Calculations on an O atom (in C5HF6O2; bonded to C; accepting 2 H bonds from O) of reacted hexafluoroacetylacetone (enol) (split into C5HF6O2 (on Hf) and H (on O)) on hydroxylated monoclinic HfO2(-111), with 2.3 terminal OH, 2.3 bridging OH and 2.3 H2O per nm² (coverage 0.76 per nm²) with r2SCAN ΔSCF on r2SCAN+rVV10 geometries (remark: its lab check passed, but had no case like this; other products may be lower) yield a binding energy Eb of the oxygen 1s level with respect to the vacuum level of the surface without adsorbates (calibrated to one measured line) of 536.83 eV, an O 1s binding energy shift relative to the substrate peak of 2.10 eV, an initial-state term of ΔEB(O 1s) relative to the substrate line of 1.40 eV and a core-hole screening contribution to the O 1s BE shift relative to the substrate signal of 0.70 eV.